First-principles data

With the RPA on the bulk modulus (on r2SCAN's orbitals), we obtain for ordered Hf0.5Zr2.5N2 (R-3m, #166) a B_0 (RPA) of 209 GPa.

Calculations on K2Na4Zn2O5 (P4_2/mnm, #136) with r2SCAN+rVV10 yield a magnetization M of 0.00 μB/atom.

Calculations on rhombohedral Ni3C with r2SCAN meta-GGA yield an atomic volume of 9.6 Å^3/atom.

Calculations on YZr5N6 (C2/m) with the RPA on the bulk modulus (on r2SCAN's orbitals) yield a B_0 (RPA) of 251 GPa.

With PBEsol+DMFT at 600 K, paramagnetic, we obtain for Sr2NdMn3O9 (C2/c, #15) (remark: 4f moments left out; 4f levels left out) a largest equal-time local moment along one axis in DMFT of 3.57 Bohr magnetons, a maximum single-axis long-lived local moment of the paramagnetic phase from DMFT of 3.39 Bohr magnetons and a DMFT-calculated electronic gap of the paramagnet of 0.0 eV.

Calculations on BaMnF5 (P212121) with r2SCAN+U (remark: the magnetic order is undecided) yield a magnetization M of 0.57 μB/atom.

With r2SCAN meta-GGA, we obtain for Li5NbO5 (C2/m, #12) an atomic volume of 9.7 Å^3/atom.

Calculations on Ho6Mn23 (Fm-3m, #225) with r2SCAN meta-GGA (remark: not an altermagnet) yield a maximum spin polarization of the current over all directions of 0.00 %, a maximal altermagnetic spin-splitting energy of 0.00 eV and an average altermagnetic spin splitting of 0.000 eV.

With r2SCAN meta-GGA, we obtain for Mn3Co4Ga (R-3m, #166) a formation energy of -0.18 eV atom⁻¹.

Calculations on MgHfN2 (I4_1/amd, #141) with r2SCAN meta-GGA yield a bulk modulus K of 206 GPa.

With r2SCAN meta-GGA, we obtain for a Ce2Rh4Pt2B(301) slab (I4/mmm, #139) a surface energy γ of 1.91 J m-2.

With derived from the RPA on the volume (on r2SCAN's orbitals), we obtain for Th5Ni6 (Cmmm) a volumetric thorium density ρ_Th (RPA) of 8.34 g/cm³.

With r2SCAN+U, we obtain for Cu5O2(AsO4)2 (P-1) a computed minimum direct band gap of 1.77 eV.

Calculations on a Ti4MoN4(310) slab (I4/m, #87) with r2SCAN meta-GGA yield a surface energy γ of 1.78 J m-2.

With r2SCAN meta-GGA, we obtain for NiAu7 (Fm-3m, #225) a magnetization M of 0.00 μB/atom.

With HSE06 hybrid DFT, we obtain for NaScS2 (R-3m, #166) a computed minimum direct band gap of 3.68 eV.